DFT results

| Crystal | Symmetry | System | Functional | Result | measured |
|---|---|---|---|---|---|
| TaWGe2 | R-3m, #166 | - | PET-OMAD-S (machine-learned potential) | polycrystalline shear modulus in the Voigt-Reuss-Hill approximation 33.61 GPa; polycrystalline Young's modulus (Hill) 94.68 GPa; C11 220.8 GPa; C12 131.8 GPa; C13 167.6 GPa; C33 179.5 GPa | - |
| Zn2SSe | R3m | - | DFT-LDA | polycrystalline shear modulus in the Voigt-Reuss-Hill approximation 33.78 GPa; polycrystalline Young's modulus (Hill) 88.59 GPa; C11 131.3 GPa; C12 55.18 GPa; C13 47.33 GPa | - |
| Al4PBi2Sb | P3m1 | - | SevenNet-0 (machine-learned potential) | polycrystalline shear modulus in the Voigt-Reuss-Hill approximation 16.13 GPa; polycrystalline Young's modulus (Hill) 43.40 GPa; C11 63.08 GPa; C12 34.09 GPa; C13 36.61 GPa; C33 83.72 GPa | - |
| Zr3S2Se4 | C2/m, #12 | - | PBE+D3(BJ) | polycrystalline shear modulus in the Voigt-Reuss-Hill approximation 26.52 GPa; polycrystalline Young's modulus (Hill) 64.09 GPa; ν_VRH 0.208 | - |
| Hf2P | P-62m | - | SevenNet-0 (machine-learned potential) | polycrystalline shear modulus in the Voigt-Reuss-Hill approximation 52.41 GPa; polycrystalline Young's modulus (Hill) 140.3 GPa; C11 202.8 GPa; C12 116.6 GPa; C13 114.4 GPa; C33 210.6 GPa | - |
| Cd3PbS4 | Pm-3m, #221 | - | PET-OMAD-S (machine-learned potential) | polycrystalline shear modulus in the Voigt-Reuss-Hill approximation 31.25 GPa; polycrystalline Young's modulus (Hill) 81.18 GPa; ν_VRH 0.299; speed of sound (longitudinal, polycrystalline) 4.062 km/s; v_t (polycrystal) 2.176 km/s; Debye temperature from elastic wave velocities 261.6 K | - |
| Ag | Fm-3m | - | SevenNet-0 (machine-learned potential) | polycrystalline shear modulus in the Voigt-Reuss-Hill approximation 15.75 GPa; polycrystalline Young's modulus (Hill) 44.67 GPa; C11 104.2 GPa; C12 84.40 GPa; C44 21.49 GPa | shear modulus 28 GPa (approximate), Young's modulus 78 GPa (approximate), C11 124 GPa (fcc, 298 K), C12 93.4 GPa (single crystal, 293 K), C44 46 GPa (single crystal, 300 K) |
| HfWC2 | P4/mmm, #123 | on the lattice of HfNbC2 | MACE-MPA-0 (machine-learned potential) | polycrystalline shear modulus in the Voigt-Reuss-Hill approximation 176.8 GPa; polycrystalline Young's modulus (Hill) 432.8 GPa; C11 513.9 GPa; C12 166.0 GPa; C13 122.2 GPa; C33 504.2 GPa | - |
| zinc-blende InAs | F-43m | - | r2SCAN meta-GGA | polycrystalline shear modulus in the Voigt-Reuss-Hill approximation 28.79 GPa; polycrystalline Young's modulus (Hill) 74.01 GPa; total energy per atom referenced to the wurtzite (B4) structure -8.37 meV/atom | shear modulus 28 GPa, Young's modulus 74 GPa |
| In8Te4Se3S | P3m1, #156 | - | PET-OMat-S+D3(BJ) (machine-learned potential) | polycrystalline shear modulus in the Voigt-Reuss-Hill approximation 13.48 GPa; polycrystalline Young's modulus (Hill) 34.60 GPa; C11 55.24 GPa; C12 20.15 GPa; C13 13.57 GPa; C33 39.26 GPa | - |
| ordered Ta0.6Nb0.4C | C2/m, #12 | - | PET-OMat-S (machine-learned potential) | polycrystalline shear modulus in the Voigt-Reuss-Hill approximation 171.1 GPa; polycrystalline Young's modulus (Hill) 432.2 GPa; ν_VRH 0.263; speed of sound (longitudinal, polycrystalline) 6.782 km/s; v_t (polycrystal) 3.844 km/s; Debye temperature from elastic wave velocities 566.8 K | - |
| Pd3Sn2Sb2 | Cm, #8 | - | PET-OMat-S (machine-learned potential) | polycrystalline shear modulus in the Voigt-Reuss-Hill approximation 24.33 GPa; polycrystalline Young's modulus (Hill) 66.63 GPa; ν_VRH 0.369; speed of sound (longitudinal, polycrystalline) 3.650 km/s; v_t (polycrystal) 1.661 km/s; Debye temperature from elastic wave velocities 200.4 K | - |
| Ge5Si9 | R3m, #160 | - | MACE-MPA-0 (machine-learned potential) | polycrystalline shear modulus in the Voigt-Reuss-Hill approximation 45.71 GPa; polycrystalline Young's modulus (Hill) 115.3 GPa; C11 152.1 GPa; C12 51.18 GPa; C13 39.81 GPa; C33 159.7 GPa | - |
| TaSi5C6 | P3m1 | - | MACE-MPA-0 (machine-learned potential) | polycrystalline shear modulus in the Voigt-Reuss-Hill approximation 119.4 GPa; polycrystalline Young's modulus (Hill) 300.1 GPa; C11 385.5 GPa; C12 124.5 GPa; C13 94.18 GPa; C33 454.0 GPa | - |
| ordered Ta0.25Nb0.75S2 | P2/m, #10 | - | SevenNet-0 (machine-learned potential) | polycrystalline shear modulus in the Voigt-Reuss-Hill approximation 22.53 GPa; polycrystalline Young's modulus (Hill) 57.85 GPa; ν_VRH 0.284; speed of sound (longitudinal, polycrystalline) 3.968 km/s; v_t (polycrystal) 2.179 km/s; Debye temperature from elastic wave velocities 262.6 K | - |
| Co2PtNiSi4 | Pm, #6 | - | PET-OMat-S (machine-learned potential) | polycrystalline shear modulus in the Voigt-Reuss-Hill approximation 80.55 GPa; polycrystalline Young's modulus (Hill) 210.1 GPa; ν_VRH 0.304; speed of sound (longitudinal, polycrystalline) 6.035 km/s; v_t (polycrystal) 3.200 km/s; Debye temperature from elastic wave velocities 455.5 K | - |
| Cs3KAg2Sb2 | Pm, #6 | - | PET-OMat-S (machine-learned potential) | polycrystalline shear modulus in the Voigt-Reuss-Hill approximation 5.38 GPa; polycrystalline Young's modulus (Hill) 14.22 GPa; ν_VRH 0.323; speed of sound (longitudinal, polycrystalline) 2.152 km/s; v_t (polycrystal) 1.102 km/s; Debye temperature from elastic wave velocities 105.7 K | - |
| HfCoPt2Si4 | Pm, #6 | - | PET-OMat-S (machine-learned potential) | polycrystalline shear modulus in the Voigt-Reuss-Hill approximation 54.68 GPa; polycrystalline Young's modulus (Hill) 144.5 GPa; ν_VRH 0.322; speed of sound (longitudinal, polycrystalline) 4.486 km/s; v_t (polycrystal) 2.301 km/s; Debye temperature from elastic wave velocities 312.0 K | - |
| Sn3ZnO4 | Pmm2 | - | MACE-MPA-0+D3(BJ) (machine-learned potential) | polycrystalline shear modulus in the Voigt-Reuss-Hill approximation 16.89 GPa; polycrystalline Young's modulus (Hill) 44.65 GPa; ν_VRH 0.322 | - |
| zinc-blende AlP | - | on the lattice of GaP | PW91 | polycrystalline shear modulus in the Voigt-Reuss-Hill approximation 47.07 GPa; polycrystalline Young's modulus (Hill) 117.4 GPa; C11 120.9 GPa; C12 55.51 GPa; C44 60.11 GPa | - |
| La3Al | Pm-3m | on the lattice of La3In | MACE-MPA-0 (machine-learned potential) | polycrystalline shear modulus in the Voigt-Reuss-Hill approximation 20.56 GPa; polycrystalline Young's modulus (Hill) 50.40 GPa; C11 53.02 GPa; C12 19.45 GPa; C44 23.54 GPa; ν_VRH 0.226 | - |
| ZrGeTe | P4/nmm, #129 | - | DFT (PBE) | polycrystalline shear modulus in the Voigt-Reuss-Hill approximation 30.99 GPa; polycrystalline Young's modulus (Hill) 73.44 GPa; C11 162.9 GPa; C12 47.92 GPa; C13 38.39 GPa; C33 19.27 GPa | - |
| Fe3CoB4 | C222, #21 | - | PET-OMat-S (machine-learned potential) | polycrystalline shear modulus in the Voigt-Reuss-Hill approximation 133.6 GPa; polycrystalline Young's modulus (Hill) 341.4 GPa; maximum zone-centre vibrational frequency of the computational cell 737.1 cm⁻¹; energy per atom referenced to the Imm2 atomic arrangement 7.088 meV/atom; ν_VRH 0.278; speed of sound (longitudinal, polycrystalline) 7.848 km/s | - |
| Fe6CoNi5 | P4/mmm, #123 | - | MEAM (force field) | polycrystalline shear modulus in the Voigt-Reuss-Hill approximation 66.16 GPa; polycrystalline Young's modulus (Hill) 177.3 GPa; C11 229.3 GPa; C12 186.6 GPa; C13 134.9 GPa; C33 293.7 GPa | - |